{"formula": "La8Ge3AsTe4", "sg": "R-3m", "case": "Cl substituting for Te (site 2 of 2), 1 in 8", "xc": "MACE-MPA-0 (machine-learned potential)", "substitution energy E_sub [eV]": -0.38}
{"formula": "Ca3AlO", "sg": "Pm-3m", "case": "Ta dopant on a Ca site, substitution level 1/24", "xc": "SOGGA", "remark": "doubtful", "substitution energy E_sub [eV]": 2.28}
{"formula": "CaZn11", "sg": "I41/amd", "case": "Hg substituting for Zn (site 3 of 3), 1 in 22", "xc": "HSE06", "substitution energy E_sub [eV]": 0.22}
{"formula": "6R-TaS2", "sg": "R3m", "case": "N substituting for S (site 1 of 4), 1 in 16", "xc": "HSE06+D3(BJ)", "remark": "doubtful: the cells may differ in a second way, such as a distortion that only some of them made, so their differences needn't come from the stated change", "substitution energy E_sub [eV]": 0.85}
{"formula": "ordered LaPd2In0.5Al1.5", "sg": "C222", "case": "Zn dopant on an Al site (5-fold site), substitution level 1/9", "xc": "SevenNet-0 (machine-learned potential)", "remark": "doubtful", "substitution energy E_sub [eV]": 0.60}
{"formula": "Sc6SbSe5", "sg": "C2/m", "case": "Te dopant on a Se site (site 1 of 3), substitution level 1/20", "xc": "GGA-PBEsol", "substitution energy E_sub [eV]": 1.19}
{"formula": "Cu3SbSe4", "sg": "I-42m", "case": "Hf substituting for Sb, 1 in 4", "xc": "vdW-DF3-opt2", "remark": "doubtful: it includes the strain energy of another functional's geometry", "substitution energy E_sub [eV]": -2.50}
{"formula": "Sc2SbTe", "sg": "P4/mmm", "case": "S dopant on a Te site, substitution level 1/8", "xc": "r2SCAN+SOC", "remark": "doubtful: it includes the strain energy of another functional's geometry", "substitution energy E_sub [eV]": -1.43}
{"formula": "Ba8Bi5Te", "sg": "I-4", "case": "Sb dopant on a Bi site (site 2 of 2), substitution level 1/10", "xc": "PET-OMat-S (machine-learned potential)", "substitution energy E_sub [eV]": -0.30}
{"formula": "RuSn2", "sg": "I4/mcm", "case": "Bi dopant on a Ru site, substitution level 1/8", "xc": "SOGGA11", "remark": "doubtful: it includes the strain energy of another functional's geometry", "substitution energy E_sub [eV]": 1.86}
{"formula": "Ir2Si", "sg": "Pnma", "case": "Sb substituting for Si, 1 in 8", "xc": "r²SCAN", "substitution energy E_sub [eV]": 2.67}
{"formula": "stannite-type Cu2HgSiTe4", "case": "S dopant on a Te site, substitution level 1/16", "xc": "r²SCAN", "substitution energy E_sub [eV]": -0.43}
{"formula": "Y8GaP3Se4", "sg": "R-3m", "case": "Te dopant on a Se site (site 2 of 2), substitution level 1/8", "xc": "SOGGA", "remark": "doubtful: it includes the strain energy of another functional's geometry", "substitution energy E_sub [eV]": 1.09}
{"formula": "LaFeSi2", "sg": "Cmcm", "case": "Al dopant on a Si site (5-fold site), substitution level 1/16", "xc": "HSE06", "remark": "doubtful: it includes the strain energy of another functional's geometry", "substitution energy E_sub [eV]": 1.24}
{"formula": "Pt7Cu", "sg": "Fm-3m", "case": "In dopant on a Cu site, substitution level 1/4", "xc": "HSE06", "remark": "doubtful", "substitution energy E_sub [eV]": -1.36}
{"formula": "ZrPt2S3Se3", "sg": "P3m1", "case": "Te dopant on a Se site (site 2 of 3), substitution level 1/12", "xc": "BEEF-vdW", "remark": "doubtful: it relaxed to a cell whose proportions differ from the given one's by over 8%", "substitution energy E_sub [eV]": 0.22}